compound  symmetry  case  method  result
PdPtSn2S8  P-1  +3.6% biaxial strain in the (100) plane  r2SCAN+D3(BJ)  strain-induced change in total energy 29.25 meV per atom; ⟨σ∥⟩ (tension positive) 6.033 GPa
GaAl3N4  Cm  -1% biaxial strain in the (001) plane  PET-OMAD-S (machine-learned potential)  strain-induced change in total energy 2.458 meV per atom; ⟨σ∥⟩ (tension positive) -3.743 GPa
Sr6AsN  C2/m, #12  -1% axial strain in the [100] direction  CHGNet 0.3.0 (machine-learned potential)  strain-induced change in total energy 0.207 meV per atom; stress along the uniaxial loading direction (positive for tension) -0.160 GPa
BaAl2O4  P6322  +1.5% uniaxial strain along [1-100], other dimensions held  r2SCAN+rVV10  strain-induced change in total energy 1.523 meV per atom; stress along the uniaxial loading direction (positive for tension) 2.190 GPa
GaInB2N4  I-42m, #121  +1.6% (110) biaxial strain, out-of-plane dimension fixed  GGA-PBEsol  strain-induced change in total energy 8.342 meV per atom; ⟨σ∥⟩ (tension positive) 9.148 GPa
Al2GaP3  P3m1, #156  (0001) in-plane biaxial strain of -3.6%  r²SCAN  strain-induced change in total energy 36.50 meV per atom; ⟨σ∥⟩ (tension positive) -8.282 GPa
Ra2AsI  R-3m  -3% uniaxial strain along [11-20], other dimensions held  PET-MAD-S 1.6 (machine-learned potential)  strain-induced change in total energy 4.980 meV per atom; stress along the uniaxial loading direction (positive for tension) -1.096 GPa
Ta2MgO6  P42/mnm, #136  +0.8% axial strain in the [110] direction  MACE-MPA-0+D3(BJ) (machine-learned potential)  strain-induced change in total energy 0.796 meV per atom; stress along the uniaxial loading direction (positive for tension) 2.734 GPa